Computed values

Crystal & Case & Functional & Remark & Result \\
\hline
amorphous indium gallium zinc oxide with an atomic ratio of In:Ga:Zn = 1:3:6 & 12 O atoms (those within 4 Å of the defect) at an O vacancy holding one H (charge +1; as H on metal; the missing O was bonded to 4 Zn; nearest metals Zn at 1.8 Å, Zn at 2.1 Å, Zn at 2.7 Å, Zn at 2.8 Å and Ga at 3.5 Å) & r²SCAN & not checked against measurements; a learned potential made the glass; without the cell's charged background, about 0.2 eV higher per unit of positive charge & initial-state contribution to the mean oxygen 1s binding-energy shift from the same atoms in the absence of the defect 0.15 eV \\
Ru(0001) with 0.25 ML of O in hcp hollows, (2×2) & band of the symmetric N-C stretch of CH3 bonded to N (4 modes per cell) at the reacting site after the step Hf(NMe2)4 → Hf(NMe2)3* + NMe2*, lateral cell size 1.0 nm² & PBEsol & the product may have lower forms & mean internuclear distance r of the bonds taking part in the stretch 1.455 Å \\